* bixbyite indium sesquioxide [Ia-3], zinc-zinc pair (Zn_In–Zn_In), charge -1, spin 1/2, on the In site with 6 O at a mean 2.18 Å and the In site with 6 O at a mean 2.19 Å, about C1 symmetry, nucleus: Zn with 5 O at 2.05 to 2.16 Å, part of the defect, 2.58 Å from the atom with the most spin: HSE06 (remark: this charge is never the stable one) quadrupole coupling eQVzz/h of ⁶⁷Zn 17.4 MHz, field-gradient asymmetry η 0.21, net spin on the atom (in its Voronoi cell) 0.004 electrons, net s spin on the atom (in its PAW sphere) -0.003 electrons, net p spin on the atom (in its PAW sphere) -0.003 electrons, net d spin on the atom (in its PAW sphere) 0.010 electrons
* Cu diffusing along the Ir(111)/TiN(111) CSL interface (Ti termination), 16:13 supercell match, relative rotation 13.9°, with the strain (0.8% and 0.8%) applied to TiN: PBEsol (remark: the same calculation in r2SCAN missed its lab check; an idealized interface; metastable, as the host can rebuild around the defect) activation energy including any defect formation (along [-101]) 4.06 eV, activation energy including any defect formation (along [1-21]) 4.06 eV, activation energy in the easiest direction minus the bulk's -0.30 eV, activation energy in the easiest direction minus the bulk's, plus the segregation energy -0.55 eV